First-principles data

We ran DFT-LDA on Cd$_3$ZnSeTe$_3$ (No. 160) (under 0.5 GPa) and found that its CBM effective mass is 0.06 m_e.
We ran DFT (PBEsol) on Cs$_2$PNO$_6$ (No. 6) (biaxial ε$_∥$ = -2%, (100) plane) and found that its CBM effective mass is 1.07 m_e.